Calculated properties

1. C5H3CuIN3S in P21/c: r2SCAN+rVV10 electrons per atom (filled shells, H 1s) 0.6, band centre from the valence band top (filled shells, H 1s) -7.41 eV, electrons per atom (filled shells, S 3p) 4.3, band centre from the valence band top (filled shells, S 3p) -4.06 eV, electrons per atom (filled shells, I 5p) 4.8, band centre from the valence band top (filled shells, I 5p) -2.85 eV
2. Ag2MnFe2(PO4)3 in C2/c: r2SCAN+U electrons per atom (filled shells, P 3p) 1.0, band centre from the valence band top (filled shells, P 3p) -6.82 eV, electrons per atom (filled shells, O 2p) 5.1, band centre from the valence band top (filled shells, O 2p) -4.64 eV
3. W3Fe3N in Fd-3m: DFT (r2SCAN) electrons per atom (filled shells, W 5d) 4.9, band centre from the Fermi level (filled shells, W 5d) -3.18 eV, electrons per atom (filled shells, Fe 3d) 6.7, band centre from the Fermi level (filled shells, Fe 3d) -2.88 eV, electrons per atom (filled shells, N 2p) 4.1, band centre from the Fermi level (filled shells, N 2p) -7.24 eV
4. B4Cs2GeS9 in C2: r2SCAN+rVV10 electrons per atom (filled shells, S 3p) 4.4, band centre from the valence band top (filled shells, S 3p) -2.72 eV
5. Zr6FeGe2 in P-62m: DFT (r2SCAN) electrons per atom (filled shells, Zr 4d) 3.1, band centre from the Fermi level (filled shells, Zr 4d) -1.60 eV, electrons per atom (filled shells, Fe 3d) 6.7, band centre from the Fermi level (filled shells, Fe 3d) -2.42 eV, electrons per atom (filled shells, Ge 4s) 1.4, band centre from the Fermi level (filled shells, Ge 4s) -8.74 eV
6. AgF2O2Sr2 in I4/mmm: DFT (r2SCAN) electrons per atom (filled shells, Ag 4d) 9.4, band centre from the Fermi level (filled shells, Ag 4d) -4.32 eV, electrons per atom (filled shells, O 2p) 5.2, band centre from the Fermi level (filled shells, O 2p) -2.82 eV, electrons per atom (filled shells, F 2p) 5.8, band centre from the Fermi level (filled shells, F 2p) -4.92 eV
7. C17H18O3S in P-1: r2SCAN+rVV10 electrons per atom (filled shells, S 3p) 2.8, band centre from the valence band top (filled shells, S 3p) -4.82 eV
8. Br7Tb6 in C2/m: r2SCAN+rVV10 electrons per atom (filled shells, Tb 5d) 2.0, band centre from the Fermi level (filled shells, Tb 5d) -2.17 eV, electrons per atom (filled shells, Br 4p) 5.3, band centre from the Fermi level (filled shells, Br 4p) -5.13 eV
9. HfRb2S4 in Pbca: r2SCAN+rVV10 electrons per atom (filled shells, Rb 4p) 6.0, band centre from the valence band top (filled shells, Rb 4p) -10.47 eV, electrons per atom (filled shells, Hf 5d) 2.6, electrons per atom (filled shells, S 3p) 4.7, band centre from the valence band top (filled shells, S 3p) -2.31 eV
10. Cu7In5Zr in Imm2: DFT (r2SCAN) electrons per atom (filled shells, Zr 4d) 3.2, band centre from the Fermi level (filled shells, Zr 4d) -1.96 eV, electrons per atom (filled shells, Cu 3d) 9.7, band centre from the Fermi level (filled shells, Cu 3d) -3.19 eV, electrons per atom (filled shells, In 5s) 1.2, band centre from the Fermi level (filled shells, In 5s) -6.01 eV
11. La8Cu2In in C2/m: DFT (r2SCAN) electrons per atom (filled shells, La 5d) 2.3, band centre from the Fermi level (filled shells, La 5d) -1.13 eV, electrons per atom (filled shells, La 4f) 0.1, band centre from the Fermi level (filled shells, La 4f) -0.86 eV, electrons per atom (filled shells, Cu 3d) 9.6, band centre from the Fermi level (filled shells, Cu 3d) -3.16 eV
12. MgNi6Sc12 in Im-3: DFT (r2SCAN) electrons per atom (filled shells, Sc 3d) 1.9, band centre from the Fermi level (filled shells, Sc 3d) -1.40 eV, electrons per atom (filled shells, Ni 3d) 8.9, band centre from the Fermi level (filled shells, Ni 3d) -2.25 eV
13. Be8Os3Ta in P3m1: DFT (r2SCAN) electrons per atom (filled shells, Ta 5d) 3.8, band centre from the Fermi level (filled shells, Ta 5d) -3.45 eV, electrons per atom (filled shells, Os 5d) 6.8, band centre from the Fermi level (filled shells, Os 5d) -3.60 eV
14. Rb2CrBr2Cl2 in Cmce: r2SCAN+U+rVV10 electrons per atom (filled shells, Rb 4p) 6.0, band centre from the valence band top (filled shells, Rb 4p) -10.86 eV, electrons per atom (filled shells, Cr 3d) 4.6, band centre from the valence band top (filled shells, Cr 3d) -2.07 eV, electrons per atom (filled shells, Br 4p) 5.7, band centre from the valence band top (filled shells, Br 4p) -2.87 eV
15. HfO4Sr2 in P42/ncm: DFT (r2SCAN) electrons per atom (filled shells, Hf 5d) 1.8, band centre from the valence band top (filled shells, Hf 5d) -2.65 eV, electrons per atom (filled shells, O 2p) 5.2, band centre from the valence band top (filled shells, O 2p) -1.43 eV
16. C16H8Cl3Cu2N4S4Se4 in P-1: r2SCAN+rVV10 electrons per atom (filled shells, Cu 3d) 9.7, band centre from the Fermi level (filled shells, Cu 3d) -1.20 eV, electrons per atom (filled shells, C 2p) 2.4, band centre from the Fermi level (filled shells, C 2p) -6.35 eV, electrons per atom (filled shells, N 2p) 3.2, band centre from the Fermi level (filled shells, N 2p) -5.72 eV
17. F2LiO2V in P21/m: DFT (r2SCAN) electrons per atom (filled shells, V 3d) 2.8, band centre from the valence band top (filled shells, V 3d) -3.36 eV, electrons per atom (filled shells, O 2p) 4.7, band centre from the valence band top (filled shells, O 2p) -2.04 eV, electrons per atom (filled shells, F 2p) 5.6, band centre from the valence band top (filled shells, F 2p) -2.98 eV
18. Am2CCl2N2 in C2/m: DFT (r2SCAN) electrons per atom (filled shells, N 2p) 3.8, band centre from the valence band top (filled shells, N 2p) -6.17 eV, electrons per atom (filled shells, Cl 3p) 5.3, band centre from the valence band top (filled shells, Cl 3p) -5.92 eV
19. Al2GaSc2 in Amm2: DFT (r2SCAN) electrons per atom (filled shells, Sc 3d) 2.0, band centre from the Fermi level (filled shells, Sc 3d) -1.61 eV, electrons per atom (filled shells, Ga 4s) 1.1, band centre from the Fermi level (filled shells, Ga 4s) -6.96 eV, electrons per atom (filled shells, Ga 4p) 2.4, band centre from the Fermi level (filled shells, Ga 4p) -3.11 eV
20. Pd20Si6Sr3 in Fm-3m: DFT (r2SCAN) electrons per atom (filled shells, Pd 4d) 9.4, band centre from the Fermi level (filled shells, Pd 4d) -3.08 eV, electrons per atom (filled shells, Si 3p) 2.8, band centre from the Fermi level (filled shells, Si 3p) -4.26 eV
21. Dy2Rb3S6Y in C2/m: r2SCAN+rVV10 electrons per atom (filled shells, Rb 4p) 6.0, band centre from the valence band top (filled shells, Rb 4p) -10.13 eV, electrons per atom (filled shells, Dy 5d) 1.8, electrons per atom (filled shells, Y 4d) 1.7, electrons per atom (filled shells, S 3p) 4.9, band centre from the valence band top (filled shells, S 3p) -1.42 eV
22. C16H26Cl2N2O16 in P-1: r2SCAN+rVV10 electrons per atom (filled shells, N 2p) 3.0, band centre from the valence band top (filled shells, N 2p) -6.93 eV, electrons per atom (filled shells, Cl 3p) 1.4, band centre from the valence band top (filled shells, Cl 3p) -8.19 eV
23. Ca2Pd6BiSb in C2/m: DFT (r2SCAN) electrons per atom (filled shells, Pd 4d) 9.5, band centre from the Fermi level (filled shells, Pd 4d) -2.80 eV, electrons per atom (filled shells, Bi 6s) 1.7, band centre from the Fermi level (filled shells, Bi 6s) -11.63 eV, electrons per atom (filled shells, Bi 6p) 3.6, band centre from the Fermi level (filled shells, Bi 6p) -3.39 eV
24. Mo6NbTa2W3 in Immm: DFT (r2SCAN) electrons per atom (filled shells, Mo 4d) 5.3, band centre from the Fermi level (filled shells, Mo 4d) -2.49 eV
25. C10H8CdClN3S in P-1: r2SCAN+rVV10 electrons per atom (filled shells, H 1s) 0.6, band centre from the valence band top (filled shells, H 1s) -5.94 eV, electrons per atom (filled shells, S 3p) 4.3, band centre from the valence band top (filled shells, S 3p) -1.88 eV, electrons per atom (filled shells, Cl 3p) 5.7, band centre from the valence band top (filled shells, Cl 3p) -1.51 eV
26. GaPdSi2Sr in I-4m2: DFT (r2SCAN) electrons per atom (filled shells, Si 3p) 3.1, band centre from the Fermi level (filled shells, Si 3p) -3.51 eV
27. CrGaPd14 in P4/mmm: DFT (r2SCAN) electrons per atom (filled shells, Ga 4p) 2.0, band centre from the Fermi level (filled shells, Ga 4p) -3.94 eV
28. Sc5Si2Te in I4/mcm: DFT (r2SCAN) electrons per atom (filled shells, Te 5p) 4.5, band centre from the Fermi level (filled shells, Te 5p) -4.86 eV
29. Ba3RhSn3 in C2/m: DFT (r2SCAN) electrons per atom (filled shells, Ba 5p) 6.0, band centre from the Fermi level (filled shells, Ba 5p) -13.98 eV, electrons per atom (filled shells, Rh 4d) 8.6, band centre from the Fermi level (filled shells, Rh 4d) -1.95 eV, electrons per atom (filled shells, Sn 5s) 1.6, band centre from the Fermi level (filled shells, Sn 5s) -7.06 eV
30. GaPt3Ti2 in P2/m: DFT (r2SCAN) electrons per atom (filled shells, Ga 4p) 2.4, band centre from the Fermi level (filled shells, Ga 4p) -4.66 eV
31. Ti5AgSb3 in P63/mcm: DFT (r2SCAN) electrons per atom (filled shells, Sb 5p) 3.8, band centre from the Fermi level (filled shells, Sb 5p) -3.95 eV
32. MoO14Sr6Ti3 in Pmm2: r2SCAN+U electrons per atom (filled shells, Ti 3d) 1.9, band centre from the Fermi level (filled shells, Ti 3d) -5.13 eV, electrons per atom (filled shells, Mo 4d) 3.8, band centre from the Fermi level (filled shells, Mo 4d) -4.50 eV, electrons per atom (filled shells, O 2p) 5.1, band centre from the Fermi level (filled shells, O 2p) -4.08 eV